DFT results

Formula & Space group & System & Theory & Remark & Anisotropic ¹⁸³W hyperfine coupling constant b (A∥ = a + 2b) [MHz] \\
\hline
monoclinic HfO2 & P21/c & W on Hf's site next to a vacancy of Hf, charge -1, spin 1/2, about C1 symmetry, nucleus: W with 7 O at 1.75 to 2.30 Å, part of the defect, 3.67 Å from the atom with the most spin & DD-PBE0 on HSE06 geometries & transition-metal guests' couplings missed their lab check; this charge is never the stable one; the isotropic part lacks core polarization & -0.08 \\